Computed values

Sc₂GeTe₄ (C2/m, monoclinic) by G0W0 with the Wannier-Mott model (from r2SCAN) (remark: estimated for the indirect exciton, with the direct one at 1.39 eV, and with the binding by the Wannier-Mott model) => theoretical Eg^opt (G0W0+BSE) 0.98 eV
Ba₂ZnO₃ (C2/c, monoclinic) by G0W0 with the Bethe-Salpeter equation (from r2SCAN) => theoretical Eg^opt (G0W0+BSE) 4.51 eV, lowest direct excitonic transition energy from G₀W₀ and the Bethe–Salpeter equation 4.51 eV, theoretical binding energy of the exciton associated with the optical gap 0.36 eV
SrMo5O8 (P21/c) by G0W0 with the Wannier-Mott model (from r2SCAN) (remark: with the binding by the Wannier-Mott model) => theoretical Eg^opt (G0W0+BSE) 0.56 eV, lowest direct excitonic transition energy from G₀W₀ and the Bethe–Salpeter equation 0.56 eV
YAP (YAlO₃) by G0W0 with the Bethe-Salpeter equation (from r2SCAN) => theoretical Eg^opt (G0W0+BSE) 7.71 eV, lowest direct excitonic transition energy from G₀W₀ and the Bethe–Salpeter equation 7.71 eV, theoretical binding energy of the exciton associated with the optical gap 0.66 eV
Tl₂SnO₃ (Pnma, orthorhombic) by G0W0 with the Wannier-Mott model (from r2SCAN) (remark: estimated for the indirect exciton, with the direct one at 2.53 eV, and with the binding by the Wannier-Mott model) => theoretical Eg^opt (G0W0+BSE) 2.22 eV
Sc₃BO₆ (Cmc2₁, orthorhombic) by G0W0 with the Bethe-Salpeter equation (from r2SCAN) => theoretical Eg^opt (G0W0+BSE) 5.71 eV, lowest direct excitonic transition energy from G₀W₀ and the Bethe–Salpeter equation 5.73 eV, theoretical binding energy of the exciton associated with the optical gap 0.71 eV
KTaOBr₄ (C2, monoclinic) by G0W0 with the Bethe-Salpeter equation (from r2SCAN) => theoretical Eg^opt (G0W0+BSE) 3.21 eV, lowest direct excitonic transition energy from G₀W₀ and the Bethe–Salpeter equation 3.22 eV, theoretical binding energy of the exciton associated with the optical gap 1.15 eV
SrHf(BO₃)₂ (R-3, rhombohedral) by G0W0 with the Bethe-Salpeter equation (from r2SCAN) (remark: estimated for the indirect exciton, with the direct one at 7.04 eV) => theoretical Eg^opt (G0W0+BSE) 6.92 eV